Computed values

a-Se0.94Ge0.06
functional: r²SCAN+rVV10
remark: a learned potential made the glass; its conductivities tend to be high
Cahill-Watson-Pohl minimum thermal conductivity at T = 300 K: 0.22 W/(m K)
high-temperature amorphous limit of thermal conductivity (Cahill–Pohl): 0.22 W/(m K)
longitudinal sound velocity: 1.94 km/s
transverse sound velocity vt: 1.02 km/s